DFT results

Q: What does scalar-relativistic r2SCAN give for a single gas-phase pair of neutral Rh and Te atoms (lowest electronic state found, spin-unrestricted)?
A: The expectation value of S² (0.35 Å apart) is 3.77, the expectation value of S² (0.4 Å apart) is 3.76, the expectation value of S² (0.45 Å apart) is 0.76, the expectation value of S² (0.5 Å apart) is 1.75, the expectation value of S² (0.6 Å apart) is 0.76 and the expectation value of S² (0.7 Å apart) is 1.32.

Task: estimate the scalar-relativistic r2SCAN result for a single gas-phase pair of neutral As and Tc atoms (lowest electronic state found, spin-unrestricted).
Answer: expectation value of S² (0.3 Å apart) 1.00, expectation value of S² (0.35 Å apart) 0.00, expectation value of S² (0.4 Å apart) 0.00, expectation value of S² (0.45 Å apart) 2.03, expectation value of S² (0.5 Å apart) 2.00 and expectation value of S² (0.6 Å apart) 0.00

Q: What does scalar-relativistic r2SCAN give for an isolated pair of neutral V and Cs atoms (lowest electronic state found, spin-unrestricted)?
A: The expectation value of S² (0.3 Å apart) is 0.00, the expectation value of S² (0.35 Å apart) is 2.01, the expectation value of S² (0.4 Å apart) is 6.01, the expectation value of S² (0.45 Å apart) is 2.04, the expectation value of S² (0.5 Å apart) is 2.01 and the expectation value of S² (0.6 Å apart) is 2.01.

Task: estimate the scalar-relativistic r2SCAN result for a single gas-phase pair of neutral B and Xe atoms (lowest electronic state found, spin-unrestricted).
Answer: expectation value of S² (0.15 Å apart) 3.75, expectation value of S² (0.2 Å apart) 0.76, expectation value of S² (0.25 Å apart) 0.76, expectation value of S² (0.3 Å apart) 0.76, expectation value of S² (0.35 Å apart) 3.75 and expectation value of S² (0.4 Å apart) 3.75

Q: What does scalar-relativistic r2SCAN give for a single gas-phase pair of neutral Nb and Te atoms (lowest electronic state found, spin-unrestricted)?
A: The expectation value of S² (2.4 Å apart) is 3.92.

Q: What does scalar-relativistic r2SCAN give for a single gas-phase pair of neutral Ta and Tl atoms (lowest electronic state found, spin-unrestricted)?
A: The expectation value of S² (0.45 Å apart) is 0.00, the expectation value of S² (0.5 Å apart) is 2.01, the expectation value of S² (0.6 Å apart) is 2.01, the expectation value of S² (0.7 Å apart) is 2.05, the expectation value of S² (0.8 Å apart) is 2.16 and the expectation value of S² (0.9 Å apart) is 2.26.

Task: estimate the scalar-relativistic r2SCAN result for an isolated pair of neutral Sr and Tl atoms (lowest electronic state found, spin-unrestricted).
Answer: expectation value of S² (2.4 Å apart) 3.76, expectation value of S² (2.6 Å apart) 3.76, expectation value of S² (2.8 Å apart) 3.76 and expectation value of S² (3 Å apart) 1.09

Task: estimate the scalar-relativistic r2SCAN result for a single gas-phase pair of neutral F and Hg atoms (lowest electronic state found, spin-unrestricted).
Answer: expectation value of S² (0.25 Å apart) 0.76, expectation value of S² (0.3 Å apart) 0.75, expectation value of S² (0.35 Å apart) 0.76, expectation value of S² (0.4 Å apart) 0.75, expectation value of S² (0.45 Å apart) 0.76 and expectation value of S² (0.5 Å apart) 0.76

Q: What does scalar-relativistic r2SCAN give for a single gas-phase pair of neutral Mn and Tc atoms (lowest electronic state found, spin-unrestricted)?
A: The expectation value of S² (0.6 Å apart) is 6.01, the expectation value of S² (0.7 Å apart) is 2.06, the expectation value of S² (0.8 Å apart) is 2.09, the expectation value of S² (0.9 Å apart) is 2.13, the expectation value of S² (1 Å apart) is 2.04 and the expectation value of S² (1.1 Å apart) is 2.11.

Q: What does scalar-relativistic r2SCAN give for a single gas-phase pair of neutral F and Al atoms (lowest electronic state found, spin-unrestricted)?
A: The expectation value of S² (0.1 Å apart) is 2.40, the expectation value of S² (0.125 Å apart) is 2.00, the expectation value of S² (0.15 Å apart) is 2.01, the expectation value of S² (0.2 Å apart) is 2.01, the expectation value of S² (0.25 Å apart) is 2.02 and the expectation value of S² (0.3 Å apart) is 2.02.

Task: estimate the scalar-relativistic r2SCAN result for a single gas-phase pair of neutral He and Cs atoms (lowest electronic state found, spin-unrestricted).
Answer: expectation value of S² (0.8 Å apart) 0.76, expectation value of S² (0.9 Å apart) 0.75, expectation value of S² (1 Å apart) 0.75, expectation value of S² (1.1 Å apart) 0.75, expectation value of S² (1.2 Å apart) 0.75 and expectation value of S² (1.3 Å apart) 0.75

Q: What does scalar-relativistic r2SCAN give for a single gas-phase pair of neutral H and Os atoms (lowest electronic state found, spin-unrestricted)?
A: The expectation value of S² (0.3 Å apart) is 3.76, the expectation value of S² (0.35 Å apart) is 3.76, the expectation value of S² (0.4 Å apart) is 3.76, the expectation value of S² (0.45 Å apart) is 3.76, the expectation value of S² (0.5 Å apart) is 3.76 and the expectation value of S² (0.6 Å apart) is 3.77.

Q: What does scalar-relativistic r2SCAN give for a single gas-phase pair of neutral Y and Os atoms (lowest electronic state found, spin-unrestricted)?
A: The expectation value of S² (0.8 Å apart) is 0.76, the expectation value of S² (0.9 Å apart) is 0.76, the expectation value of S² (1 Å apart) is 0.75, the expectation value of S² (1.1 Å apart) is 0.75, the expectation value of S² (1.2 Å apart) is 0.75 and the expectation value of S² (1.3 Å apart) is 0.75.

Task: estimate the scalar-relativistic r2SCAN result for an isolated pair of neutral Tc and Rh atoms (lowest electronic state found, spin-unrestricted).
Answer: expectation value of S² (0.7 Å apart) 6.35, expectation value of S² (0.8 Å apart) 6.07, expectation value of S² (0.9 Å apart) 6.07, expectation value of S² (1 Å apart) 6.08, expectation value of S² (1.1 Å apart) 2.01 and expectation value of S² (1.2 Å apart) 2.01

Task: estimate the scalar-relativistic r2SCAN result for a single gas-phase pair of neutral Cu and Tc atoms (lowest electronic state found, spin-unrestricted).
Answer: expectation value of S² (1.3 Å apart) 2.01, expectation value of S² (1.4 Å apart) 2.04, expectation value of S² (1.5 Å apart) 6.02, expectation value of S² (1.6 Å apart) 6.10, expectation value of S² (1.8 Å apart) 6.11 and expectation value of S² (2 Å apart) 6.11

Task: estimate the scalar-relativistic r2SCAN result for a single gas-phase pair of neutral Pt and Au atoms (lowest electronic state found, spin-unrestricted).
Answer: expectation value of S² (1.6 Å apart) 0.77, expectation value of S² (1.8 Å apart) 0.77, expectation value of S² (2 Å apart) 0.77, expectation value of S² (2.2 Å apart) 0.75 and expectation value of S² (2.4 Å apart) 0.76

Q: What does scalar-relativistic r2SCAN give for a single gas-phase pair of neutral Fe and Pb atoms (lowest electronic state found, spin-unrestricted)?
A: The expectation value of S² (2.4 Å apart) is 3.39.

Q: What does scalar-relativistic r2SCAN give for a single gas-phase pair of neutral N and Tl atoms (lowest electronic state found, spin-unrestricted)?
A: The expectation value of S² (0.5 Å apart) is 0.00, the expectation value of S² (0.6 Å apart) is 0.00, the expectation value of S² (0.7 Å apart) is 0.00, the expectation value of S² (0.8 Å apart) is 0.00, the expectation value of S² (0.9 Å apart) is 0.00 and the expectation value of S² (1 Å apart) is 0.00.

Q: What does scalar-relativistic r2SCAN give for a single gas-phase pair of neutral He and Ba atoms (lowest electronic state found, spin-unrestricted)?
A: The expectation value of S² (1.4 Å apart) is 0.00, the expectation value of S² (1.5 Å apart) is 0.00, the expectation value of S² (1.6 Å apart) is 0.00, the expectation value of S² (1.8 Å apart) is 0.00, the expectation value of S² (2 Å apart) is 0.00 and the expectation value of S² (2.2 Å apart) is 0.00.

Task: estimate the scalar-relativistic r2SCAN result for a single gas-phase pair of neutral Te and La atoms (lowest electronic state found, spin-unrestricted).
Answer: expectation value of S² (2.4 Å apart) 0.75

Task: estimate the scalar-relativistic r2SCAN result for a single gas-phase pair of neutral Zn and Ag atoms (lowest electronic state found, spin-unrestricted).
Answer: expectation value of S² (0.3 Å apart) 0.75, expectation value of S² (0.35 Å apart) 0.75, expectation value of S² (0.4 Å apart) 0.75, expectation value of S² (0.45 Å apart) 0.77, expectation value of S² (0.5 Å apart) 3.76 and expectation value of S² (0.6 Å apart) 0.76

Q: What does scalar-relativistic r2SCAN give for a single gas-phase pair of neutral Ca and Ta atoms (lowest electronic state found, spin-unrestricted)?
A: The expectation value of S² (2.2 Å apart) is 9.02 and the expectation value of S² (2.4 Å apart) is 9.13.

Task: estimate the scalar-relativistic r2SCAN result for a single gas-phase pair of neutral Co and Zr atoms (lowest electronic state found, spin-unrestricted).
Answer: expectation value of S² (0.25 Å apart) 0.75, expectation value of S² (0.3 Å apart) 0.76, expectation value of S² (0.35 Å apart) 0.76, expectation value of S² (0.4 Å apart) 0.76, expectation value of S² (0.45 Å apart) 0.76 and expectation value of S² (0.5 Å apart) 0.76

Q: What does scalar-relativistic r2SCAN give for a single gas-phase pair of neutral Na and Zn atoms (lowest electronic state found, spin-unrestricted)?
A: The expectation value of S² (1 Å apart) is 0.77, the expectation value of S² (1.1 Å apart) is 0.77, the expectation value of S² (1.2 Å apart) is 0.76, the expectation value of S² (1.3 Å apart) is 0.76, the expectation value of S² (1.4 Å apart) is 0.76 and the expectation value of S² (1.5 Å apart) is 0.76.